Calculated properties

Calculations on the Sn_Si–N_Si complex in Si (elemental silicon) (N↑ − N↓ equivalent to 0 μB at q = +1 and 1 μB at q = 0) with DD-r2SCAN (remark: such barriers missed their lab check, and real ones can be far lower) yield a classical thermal barrier for hole capture from the 1D configuration-coordinate model, starting charge state 0 of 0.09 eV. Calculations on BaTiO3 in the perovskite structure with 1 La and 1 Sc substituting for Ba and Ti, respectively, per 8 f.u. (a single unstressed quasi-random cell) with GGA-PBEsol (remark: not checked against measurements) yield a total energy relative to the perovskite end members (0.875 BaTiO3 + 0.125 LaScO3) of -0.6 meV per formula unit.